Computed values

The ligand transfer F* + AlCl(CH3)2 → CH3* + AlFCl(CH3), which hands CH3 to a top Ti atom (originally bonded to 4 O and 2 F) on fluorinated anatase TiO2(101), with 10.3 F per nm² (1.16 nm² cell) was studied in RPBE//r2SCAN+rVV10 (remark: r2SCAN+rVV10 missed its lab check on barriers; a higher saddle may lie on the way; its electronic state is in doubt; the path was followed in a higher electronic state), where its activation barrier (from the adsorbed state) equals 1.04 eV. Within r2SCAN+rVV10, the reaction O-H* + O-Nb(OEt)4* → (O)2Nb(OEt)3* + EtOH (later ligand exchange; following O-H* + Nb(OEt)5 → O-Nb(OEt)4* + EtOH; the grafted Nb is bonded to one O and one OH of the surface) on OH-functionalized amorphous SiO₂ (4.1 groups/nm²) (1.45 nm² supercell) (remark: one patch of a glass that a learned potential made) is found to have a highest occupied level of the slab (after the step, with any gaseous product gone, relative to vacuum) of -6.82 eV, a lowest unoccupied level of the slab (after the step, with any gaseous product gone, relative to vacuum) of -2.31 eV and a change in the cell's outward dipole (after the step, with any gaseous product gone, from the surface before the step) of 0.38 e Å. Within r2SCAN+rVV10//rev-vdW-DF2, Cu(P(CH3)3)(acac) adsorbed on Al-terminated θ-CuAl2(001) precovered with 10.9 Al per nm² (1.83 nm² cell, acac: acetylacetonate) (remark: the same calculation in rev-vdW-DF2 missed its lab check on clean surfaces; the surface itself rearranges; an adsorbed state may be short-lived; it may split as it lands) is found to have an adsorption energy (negative if bound) of -3.39 eV. Nb at the Zr position complexed with a vacancy on the O sublattice in monoclinic O₂Zr (charge +2, spin 1/2, on the O site with 3 Zr at a mean 2.09 Å, about C1 symmetry, nucleus: Zr with 7 O at 2.05 to 2.28 Å, 3.4 Å from the atom with the most spin) was studied in PBEsol on HSE06 geometries (remark: not checked against measurements), where its quadrupole coupling eQVzz/h of ⁹¹Zr equals -30.6 MHz. the first intermediate in the aqueous cleavage of the Zn-O bond of Zn(OH)(H2O)2-OZn(OH)(H2O)2 (a cluster model of an oxide of In, Ga, Zn or Sn, such as IGZO or ITO) by oxalic acid (3 further explicit waters, etchant at 1 mol/L, a path on which the metal first binds the new group; at this point: with the bond whole and a new group other than water on the metal) was studied in ωB97M-V/SMD//B3LYP-D4, where its Zn-O Wiberg bond order (bond to the leaving group) equals 0.19. MoF₆* on bixbyite In₂O₃(111) fluorinated with 3.4 bridging F per nm² (molecularly adsorbed at 0.56 per nm²) was studied in HSE06-D3//r2SCAN+rVV10 (remark: not checked against measurements; at best metastable, as a reacted form is lower in r2SCAN+rVV10; a bond of the surface opens), where its adsorption energy (negative if bound) equals -1.57 eV. Within r2SCAN+rVV10//rev-vdW-DF2, the reaction Al(CH3)2Cl* → Al(CH3)2* + Cl* on Al-terminated RuAl(100) precovered with 6.5 CH3 per nm² (1.07 nm² cell) (remark: the same calculation in rev-vdW-DF2 missed its lab check on clean surfaces' barriers; the saddle has no imaginary mode on a rigid slab; the layer rearranges into a higher form than its reference, and a lower one may exist; it binds differently on the clean surface) is found to have an energy of the transition state less that on the clean surface, both relative to the gas of 1.63 eV. One impact of a neutral 25 eV Ne atom on rearranged amorphous Si₃N₄ with NH₂ and NH groups (0 K slab, normal-incidence trajectory whose line lies 1.12 Å from N 4.2 Å under the top and 0.41 Å from Si 5.2 Å under the top, taken at the projectile's force maximum) was studied in r2SCAN molecular dynamics (remark: one trajectory, not a mean; a learned potential made the glass), where its force on the projectile equals 24.8 eV/Å, its distance from the projectile to the nearest Si atom equals 1.37 Å, its depth of the projectile (below the host's highest atom, negative above it) equals 4.08 Å and its kinetic energy of the projectile equals 8.48 eV. Within binary-encounter-Bethe (BEB) theory on Hartree-Fock orbitals with an ωB97M-V threshold, gaseous WBr (name: tungsten monobromide) (remark: not checked against measurements; its ionization threshold is unsure) is found to have an electron-impact ionization rate coefficient (Maxwellian electrons, kT = 2 eV) of 8.3e-16 m³/s. C at the O position in polar orthorhombic HfO₂ [Pca2₁] (O site, CN = 4 (Hf), d_avg = 2.18 Å, M = 0 μB (q = +6), 1 μB (q = +5), metastable at q = +6) was studied in DFT-HSE06 (remark: it has rearranged away from the named sites; one charge is never the lowest (negative U); an unsure charge correction; a lower structure may be missing; such barriers missed their lab check, and real ones can be far lower), where its classical capture barrier from the configuration-coordinate curves (hole capture at charge +5) equals 0.01 eV and its Marcus capture barrier (hole capture at charge +5) equals 0.00 eV. Vanadium atoms randomly occupying ruthenium lattice sites in Ru [P6₃/mmc] (c = 12.0/100 per lattice site) was studied in DFT-PBEsol, where its density equals 12.0 g/cm³ and its volume change from the perfect crystal with as many sites (uncertain by 0.5 points or more) equals -0.2 %. Within rev-vdW-DF2, gaseous W(C3H6N2)(CO)5 (C3H6N2 has SMILES [C-]1=[NH+]CCN1) (from the crystal, s.g. P1̄, 2 f.u./primitive cell) is found to have a lowest harmonic wavenumber of 9 cm-1.